Crystal  Space group  Method  Result
LaMg$_4$Ge$_3$  P4/mmm, No. 123  PET-OMAD-S (machine-learned potential)  shear modulus (Hill average) 26.10 GPa; Young's modulus (Hill average) 67.46 GPa; elastic constant C11 95.29 GPa; elastic constant C12 30.83 GPa; elastic constant C13 40.43 GPa; elastic constant C33 74.69 GPa
Pb4CdHgS4Se2  P1  PET-OMat-S (machine-learned potential)  shear modulus (Hill average) 11.66 GPa; Young's modulus (Hill average) 29.69 GPa; highest zone-centre vibration of the computed cell 249.0 cm⁻¹; energy of mixing from Pb2CdS2Se and Pb2HgS2Se in the Cm structure 0.076 meV/atom; Poisson's ratio (Hill average) 0.273; longitudinal speed of sound in a polycrystal 2.304 km/s
V6PtGa  Pm-3  PBEsol  shear modulus (Hill average) 98.54 GPa; Young's modulus (Hill average) 256.2 GPa; elastic constant C11 378.5 GPa; elastic constant C12 131.1 GPa; elastic constant C44 84.58 GPa; Poisson's ratio (Hill average) 0.300
ZnAlCl$_4$  P$\bar{1}$, No. 2  rVV10  shear modulus (Hill average) 7.22 GPa; Young's modulus (Hill average) 17.63 GPa; highest zone-centre vibration of the computed cell 519.8 cm⁻¹; Poisson's ratio (Hill average) 0.222